DFT results

Compound & Symmetry & Case & Theory & Remark & Result \\
\hline
orthorhombic Al₄NbNi₂Ru₃ & Amm2, No. 38 & - & r2SCAN meta-GGA & - & density of states within about 0.4 eV of the Fermi energy 0.447 states/eV per atom \\
rhombohedral Al₄C₅Zr₂ & R3̄m, No. 166 & La_{Zr}, 1 in every 8 substituted & r2SCAN meta-GGA & - & a 3.374 Å; c-axis lattice parameter 41.33 Å; doped-site bond distance d_avg, averaged over the 6 nearest neighbours 2.514 Å; volume change per atom 2.673 % \\
monoclinic La₂Pt₃Zn₂ & P2₁/m, No. 11 & Vac_{La}× (12-fold site), supercell size: 28 atoms & BEEF-vdW & - & density of states within about 0.4 eV of the Fermi energy 0.447 states/eV per atom \\
rhombohedral Bi₂CuFeO₆ & R3, No. 146 & Vac_{Cu}×, supercell size: 40 atoms & r2SCAN+rVV10 & not the ground state; doubtful & theoretical E_LUMO − E_HOMO 0.000 eV \\
alpha-ruthenium tetraphosphide & - & Pb_{P} (next to 3 P and 1 Ru), 1 in every 24 substituted & r2SCAN meta-GGA & - & a 4.749 Å; lattice constant b 4.750 Å; c-axis lattice parameter 7.183 Å; doped-site bond distance d_avg, averaged over the 4 nearest neighbours 2.535 Å; volume change per atom 3.145 % \\
InGaZnO4 & R3m & Ta substituting for Zn, 1 in 4 & WC & doubtful: it includes the strain energy of another functional's geometry & energy of substitution 0.1 eV \\
rhombohedral Ag₂Br₆Mo & R3̄, No. 148 & - & HSE06 hybrid DFT & doubtful & theoretical band gap 0.3 eV \\
orthorhombic Al₇NiTi₄ & Immm, No. 71 & (001) slab, 6.0 Å slab & EAM (force field) & - & specific surface energy 1.2 J/m^2 \\
Mg2In7 & P-31m & (10-10) surface, 10.3 Å film & HSE06 hybrid DFT & - & density of states within about 0.2 eV of the Fermi energy 0.392 states/eV per atom \\
YAsTe & P4/nmm & neutral Y-on-Te antisite, 48-atom cell & DFT (PBEsol) & doubtful: the cells may differ in a second way, such as a distortion that only some of them made, so their differences needn't come from the stated change & density of states within about 0.4 eV of the Fermi energy 0.260 states/eV per atom \\
hexagonal PtSrZn & P6₃/mmc, No. 194 & Ga_{Zn}, 1 in every 8 substituted & vdW-DF2 & doubtful: it includes the strain energy of another functional's geometry & energy of substitution 0.0 eV \\
monoclinic MgSe₂Zn & Cm, No. 8 & Oᵢ×, supercell size: 24 atoms & HSE06 hybrid DFT & - & theoretical max. energy gap near EF 2.875 eV; theoretical E_LUMO − E_HOMO 2.875 eV \\